Simulation summary

a single Ta adatom at a B step (with a triangular microfacet) of Pt(111) by transition-state theory on r2SCAN+rVV10 with PBEsol's prefactor (remark: this method missed its lab check on barriers; the adatom is metastable, as it's lower once it enters or rearranges the surface; the slab's magnetism may be an artefact) -> rate constant k(25 °C) per path for terrace hops 4.4e+09 s⁻¹, rate constant k(100 °C) per path for terrace hops 1.6e+10 s⁻¹, rate constant k(250 °C) per path for terrace hops 7.5e+10 s⁻¹
a single Ag adatom at an A step (with a square microfacet) of Os(0001) by transition-state theory on RPBE with r2SCAN+rVV10's prefactor (remark: the same calculation in r2SCAN+rVV10 missed its lab check on barriers) -> rate constant k(25 °C) per path for terrace hops 4.6e+10 s⁻¹
Bi/Cu(100), single adatom at a close-packed step by transition-state theory on r2SCAN+rVV10 (remark: this method missed its lab check on barriers) -> rate constant k(25 °C) per path for terrace hops 950 s⁻¹, rate constant k(100 °C) per path for terrace hops 69000 s⁻¹, rate constant k(250 °C) per path for terrace hops 9e+06 s⁻¹, rate constant k(400 °C) per path for terrace hops 1.3e+08 s⁻¹
isolated Pt adatom at the B-type step (triangular microfacet) on Mg(0001) by transition-state theory on r2SCAN+rVV10 (remark: this method missed its lab check on barriers; the adatom is metastable, as it's lower once it enters or rearranges the surface; the prefactor is assumed, and may be tenfold off) -> rate constant k(25 °C) per path for terrace hops 2.4e+08 s⁻¹, rate constant k(100 °C) per path for terrace hops 1.5e+09 s⁻¹, rate constant k(250 °C) per path for terrace hops 1.2e+10 s⁻¹, rate constant k(400 °C) per path for terrace hops 3.6e+10 s⁻¹
single tin adatom at an A-type step, with its square microfacet, on Co(0001) by transition-state theory on r2SCAN+rVV10 with RPBE's prefactor (remark: this method missed its lab check on barriers; only a scale, as the barrier is under 3 kT) -> rate constant k(25 °C) per path for terrace hops 1.3e+11 s⁻¹, rate constant k(100 °C) per path for terrace hops 1.8e+11 s⁻¹, rate constant k(250 °C) per path for terrace hops 2.6e+11 s⁻¹, rate constant k(400 °C) per path for terrace hops 3.3e+11 s⁻¹
isolated Mn adatom at the B-type step (triangular microfacet) on Re(0001) by transition-state theory on RPBE with r2SCAN+rVV10's prefactor (remark: the same calculation in r2SCAN+rVV10 missed its lab check on barriers) -> rate constant k(25 °C) per path for terrace hops 5.7e+10 s⁻¹
Co/Au(100), single adatom at a close-packed step by transition-state theory on r2SCAN+rVV10 (remark: this method missed its lab check on barriers) -> rate constant k(25 °C) per path for terrace hops 0.0017 s⁻¹, rate constant k(100 °C) per path for terrace hops 2.1 s⁻¹, rate constant k(250 °C) per path for terrace hops 7200 s⁻¹, rate constant k(400 °C) per path for terrace hops 660000 s⁻¹
isolated Hf adatom at the B-type step (triangular microfacet) on Ru(0001) by transition-state theory on RPBE with PBEsol's prefactor (remark: the same calculation in r2SCAN+rVV10 missed its lab check on barriers) -> rate constant k(25 °C) per path for terrace hops 2e+06 s⁻¹, rate constant k(100 °C) per path for terrace hops 3.2e+07 s⁻¹, rate constant k(250 °C) per path for terrace hops 7.3e+08 s⁻¹, rate constant k(400 °C) per path for terrace hops 4.2e+09 s⁻¹
W/Ta(110), single adatom at a close-packed step by transition-state theory on r2SCAN+rVV10 with PBEsol's prefactor (remark: this method missed its lab check on barriers; the program warned about an electronic state; the slab's magnetism may be an artefact) -> rate constant k(25 °C) per path for terrace hops 0.52 s⁻¹, rate constant k(100 °C) per path for terrace hops 170 s⁻¹, rate constant k(250 °C) per path for terrace hops 130000 s⁻¹, rate constant k(400 °C) per path for terrace hops 5.2e+06 s⁻¹
isolated Co adatom at the B-type step (triangular microfacet) on Pd(111) by transition-state theory on RPBE with PBEsol's prefactor (remark: the same calculation in r2SCAN+rVV10 missed its lab check on barriers; the adatom is metastable, as it's lower once it enters or rearranges the surface; the slab's magnetism may be an artefact) -> rate constant k(25 °C) per path for terrace hops 1.9e+10 s⁻¹, rate constant k(100 °C) per path for terrace hops 5.2e+10 s⁻¹
isolated Cr adatom at the B-type step (triangular microfacet) on Ir(111) by transition-state theory on r2SCAN+rVV10 (remark: this method missed its lab check on barriers; the search for paths was incomplete; a saddle lies slightly off the traced path) -> rate constant k(25 °C) per path for terrace hops 4.3e+09 s⁻¹, rate constant k(100 °C) per path for terrace hops 1.5e+10 s⁻¹, rate constant k(250 °C) per path for terrace hops 6.5e+10 s⁻¹
isolated Fe adatom at the B-type step (triangular microfacet) on Ti(0001) by transition-state theory on RPBE with PBEsol's prefactor (remark: the same calculation in r2SCAN+rVV10 missed its lab check on barriers; the adatom is metastable, as it's lower once it enters or rearranges the surface; functionals disagree on its spin; only a scale, as the barrier is under 3 kT) -> rate constant k(400 °C) per path for terrace hops 2.3e+11 s⁻¹
a single Mn adatom at an A step (with a square microfacet) of Al(111) by transition-state theory on RPBE with r2SCAN+rVV10's prefactor (remark: the same calculation in r2SCAN+rVV10 missed its lab check on barriers; the adatom is metastable, as it's lower once it enters or rearranges the surface; only a scale, as the barrier is under 3 kT) -> rate constant k(25 °C) per path for terrace hops 4.6e+11 s⁻¹, rate constant k(100 °C) per path for terrace hops 6.2e+11 s⁻¹, rate constant k(250 °C) per path for terrace hops 8.9e+11 s⁻¹, rate constant k(400 °C) per path for terrace hops 1.1e+12 s⁻¹
a single Mn adatom at a close-packed step of Ag(100) by transition-state theory on PBEsol with r2SCAN+rVV10's prefactor (remark: the same calculation in r2SCAN+rVV10 missed its lab check on barriers) -> rate constant k(25 °C) per path for terrace hops 390 s⁻¹, rate constant k(100 °C) per path for terrace hops 39000 s⁻¹, rate constant k(250 °C) per path for terrace hops 7.4e+06 s⁻¹, rate constant k(400 °C) per path for terrace hops 1.4e+08 s⁻¹